DFT results

Compound  Space group  Theory  Calculated band gap [eV]
lithium bismuth oxide (LiBiO$_{2}$)  Pmn2$_{1}$, no. 31  DFT (r2SCAN)  1.67
KAs$_{2}$O$_{3}$I  R3m, no. 160  hybrid DFT (HSE06)  4.09
magnesium niobium oxide (Mg$_{3}$Nb$_{6}$O$_{11}$)  P$\bar{3}$m1, no. 164  DFT (r2SCAN)  0.50
VNa$_{2}$O$_{2}$N  C222$_{1}$, no. 20  hybrid DFT (HSE06)  2.94